amorphous phase of In-Ga-Zn-O with 1:4:1 cation stoichiometry, In atom (with a share of the trapped electrons; neighbours O at 2.08, 2.12, 2.18, 2.54 and 2.60 Å; nearest metal Ga at 3.01 Å; 1.94 Å from the defect) at an O vacancy (charge 0; the missing O was bonded to 1 In and 2 Ga; nearest metals Ga at 1.3 Å, In at 1.9 Å, Ga at 2.0 Å, Zn at 3.3 Å and Ga at 3.4 Å) / r2SCAN (remark: not checked against measurements; a learned potential made the glass; with the core hole its sign may differ) / initial-state In 1s binding-energy shift (relative to its element's mean in the defect-free film) 0.37 eV / initial-state In 1s binding-energy shift (relative to the same atom without the defect) 0.22 eV
amorphous In-Ga-Zn oxide (In:Ga:Zn = 1:1:4), In atom (bonded to 4 O; 3.51 Å from the defect) at an O vacancy (charge 0; the missing O was bonded to 1 In, 1 Ga and 2 Zn; nearest metals Ga at 1.6 Å, Zn at 1.7 Å, In at 2.1 Å, Zn at 2.6 Å and Ga at 3.3 Å) / r2SCAN (remark: not checked against measurements; a learned potential made the glass; with the core hole its sign may differ) / initial-state In 1s binding-energy shift (relative to its element's mean in the defect-free film) 0.59 eV / initial-state In 1s binding-energy shift (relative to the same atom without the defect) 0.06 eV
amorphous In-Ga-Zn oxide (In:Ga:Zn = 3:1:1), In atom (with a share of the trapped electrons; neighbours O at 2.15, 2.17, 2.20, 2.21 and 2.39 Å; nearest metal In at 2.87 Å; 6.51 Å from the defect) at interstitial H (charge -1; as a hydroxyl; nearest metals Ga at 2.4 Å, Ga at 2.4 Å, In at 3.0 Å, In at 3.0 Å and Zn at 3.3 Å) / r2SCAN (remark: not checked against measurements; a learned potential made the glass; metals trap two of the electrons, and in HSE06 such forms are almost never as stable as charge +1; includes a lasting rearrangement of the glass; without the cell's charged background, about 0.2 eV higher per unit of positive charge; with the core hole its sign may differ) / initial-state In 1s binding-energy shift (relative to its element's mean in the defect-free film) 0.11 eV / initial-state In 1s binding-energy shift (relative to the same atom without the defect) 0.55 eV
a-In-Ga-O (cation ratio In:Ga = 3:1), In atom (bonded to 6 O; 3.92 Å from the defect) at an O vacancy holding one H (charge +1; as H on metal; the missing O was bonded to 3 In; nearest metals In at 2.2 Å, In at 2.5 Å, In at 2.6 Å, In at 2.8 Å and Ga at 3.0 Å) / r2SCAN (remark: not checked against measurements; a learned potential made the glass; without the cell's charged background, about 0.2 eV higher per unit of positive charge; with the core hole its sign may differ) / initial-state In 1s binding-energy shift (relative to its element's mean in the defect-free film) -0.01 eV / initial-state In 1s binding-energy shift (relative to the same atom without the defect) 0.24 eV